Computed values

With r2SCAN+rVV10, we obtain for a free-standing rutile (P42/mnm) GeO2(110) slab with 4 cation layers (bare) (remark: the same calculation in HSE06 missed its lab check; the k-mesh can miss a band edge) an ionisation potential from the bulk valence band maximum averaged over the two faces of 8.54 eV. With r2SCAN+rVV10, we obtain for a free-standing (101) slab of tetragonal (P42/nmc) Hf0.5Zr0.5O2 with 5 cation layers (indexed on a 3.6 × 3.6 × 5.2 Å cell, Hf and Zr in alternate planes, with 4 × (O added as a peroxide) on each face per 45 Å² cell) (remark: the same calculation in HSE06 missed its lab check; it may have no barrier to the lower form; only metastable; the k-mesh can miss a band edge) an IP (bulk VBM, higher-vacuum-level side) of 8.28 eV and an ionization energy from the bulk VBM at the surface with the lower vacuum level of 7.82 eV. Calculations on a slab model of the monoclinic HfO2 (-111) surface (P21/c, free-standing, 6 cation layers) (bare, doped with 1 Y for Hf and 1 interstitial H per 44 Å² cell, dopants in the middle layers) with one-shot HSE06 on r2SCAN+rVV10 orbitals and geometries (remark: not checked against measurements; the k-mesh can miss a band edge) yield an ionisation energy I measured to the upper of the slab's two vacuum levels of 7.59 eV, an ionisation potential referenced to the lower of the two faces' vacuum levels of 7.46 eV, an electron affinity of the surface with the higher vacuum level of 2.20 eV, an electron affinity of the surface with the lower vacuum level of 2.06 eV and a calculated band gap (counting any surface states) of 5.40 eV. Calculations on a freestanding ZrO2 membrane with (010) faces and 4 cation layers, derived from the polar oIII polymorph (Pca2_1) (polar axis c, in-plane lattice relaxed, with areas as cut, bare) with HSE06 on r2SCAN+rVV10 geometries (remark: not checked against measurements; the k-mesh can miss a band edge) yield a VBM depth below the mean vacuum level of the two faces of 8.20 eV, an electron affinity averaged over both surfaces of 3.10 eV and a calculated band gap (counting any surface states) of 5.10 eV. Calculations on a free-standing (100)-oriented anatase TiO2 film (I41/amd, 7 cation layers thick) (bare) with r2SCAN+rVV10 (remark: the same calculation in HSE06 missed its lab check; the k-mesh can miss a band edge) yield an ionisation potential from the bulk valence band maximum averaged over the two faces of 7.38 eV. With one-shot HSE06 on r2SCAN+rVV10 orbitals and geometries, we obtain for a freestanding HfO2 membrane with (010) faces and 6 cation layers, derived from the polar oIII polymorph (Pca2_1) (polar axis c, with 2 HF taken up on each face per 26 Å² cell) (remark: this method missed its lab check; sensitive to the arrangement of H; the k-mesh can miss a band edge) an ionisation potential from the bulk valence band maximum averaged over the two faces of 8.64 eV. With r2SCAN+rVV10, we obtain for a freestanding Hf0.5Zr0.5O2 membrane with (100) faces and 6 cation layers, derived from the polar oIII polymorph (Pca2_1) (polar axis c, Hf and Zr in alternate planes, 1×2 cell, bare, doped with 1 La for Hf and 1 interstitial H per 51 Å² cell, dopants in the middle layers) (remark: not checked against measurements; the k-mesh can miss a band edge) an ionisation energy (face with the higher vacuum level before doping) of 7.53 eV, an ionisation energy (face with the lower vacuum level before doping) of 7.52 eV, an electron affinity (face with the higher vacuum level before doping) of 3.49 eV, an electron affinity (face with the lower vacuum level before doping) of 3.48 eV and a calculated band gap (counting any surface states) of 4.04 eV. With one-shot HSE06 on r2SCAN+rVV10 orbitals and geometries, we obtain for a free-standing (10-10) film of 6 cation layers cut from wurtzite (P63mc) GaN (at +2% biaxial strain, bare) (remark: this method missed its lab check; the k-mesh can miss a band edge) an ionisation potential from the bulk valence band maximum averaged over the two faces of 6.47 eV. With r2SCAN+rVV10, we obtain for a free-standing (101) film of 6 cation layers cut from tetragonal (P42/nmc) ZrO2 (indexed on a 3.6 × 3.6 × 5.2 Å cell, bare, doped with 1 Ti for Zr per 45 Å² cell, dopants in the outermost cation layer) (remark: not checked against measurements; the k-mesh can miss a band edge) an ionisation energy at the face closer to the dopants of 7.04 eV, an ionization energy at the surface far from the dopants of 7.15 eV, an EEA at the dopant-side face of 3.46 eV, an electron affinity χ on the far side of the film of 3.57 eV and a calculated band gap (counting any surface states) of 3.58 eV. Calculations on a free-standing (111) film of 8 cation layers cut from cubic (fluorite, Fm-3m) CeO2 (bare) with r2SCAN+rVV10 (remark: the same calculation in HSE06 missed its lab check; the k-mesh can miss a band edge) yield an ionisation potential from the bulk valence band maximum averaged over the two faces of 6.68 eV. Calculations on a (100) slab in vacuum with 8 cation layers cleaved from bulk rock-salt MgO (space group Fm-3m) (2×2 cell, with 1 × (O added as a peroxide) on each face per 35 Å² cell) with r2SCAN+rVV10 (remark: not checked against measurements; the k-mesh can miss a band edge) yield a VBM depth below the mean vacuum level of the two faces of 5.88 eV, an electron affinity averaged over both surfaces of 1.71 eV and a calculated band gap (counting any surface states) of 4.17 eV. Calculations on a theta-Al2O3 (001) slab model (space group C2/m, 8 cation layers, no substrate) (indexed on a 11.8 × 2.9 × 5.6 Å cell, bare) with r2SCAN+rVV10 (remark: the same calculation in HSE06 missed its lab check; the k-mesh can miss a band edge) yield an ionisation potential from the bulk valence band maximum averaged over the two faces of 10.16 eV.